Simulation summary

ωB97M-V/SMD//B3LYP-D4 predicts that the fourth transition state in the aqueous cleavage of the Si-O bond of Si(OSiH3)3-OH (a cluster model of SiO2) by water (helped by ethylenediamine) (3 further explicit waters, etchant at 1 mol/L, associative path; at this point: Si-O breaks and H transfer) has a Si-O Wiberg bond order (bond to the leaving group) of 0.22, an intrinsic atomic orbital charge on the central Si of 1.87 e and an intrinsic atomic orbital charge on the leaving O of -0.76 e. HSE06 on r²SCAN geometries gives an O atom (bonded to 1 In, 1 Ga and 1 Zn; 2.52 Å from the defect) at interstitial H (charge +1; as a hydroxyl; nearest metals Ga at 2.4 Å, Zn at 2.7 Å, In at 2.7 Å, Ga at 2.8 Å and In at 3.2 Å) in amorphous In-Ga-Zn oxide (In:Ga:Zn = 3:2:1) (remark: such values missed their lab check; a learned potential made the glass) a quadrupole coupling C_Q of ¹⁷O of 5.07 MHz.